Calculations on Ag2CdSi2P4 in I-4 with r²SCAN+rVV10 yield a magnetic moment of 0.0 μB/atom. With DFT-r2SCAN, we obtain for InZr3S6 in P-31m a magnetic moment of 0.0 μB/atom. Calculations on PbV2O7 in Pa-3 with DFT-r2SCAN yield a magnetic moment of 0.0 μB/atom. With DFT-PBEsol, we obtain for triclinic CuIn36NaNi17Sn5 in P1 a magnetic moment of 0.0 μB/atom.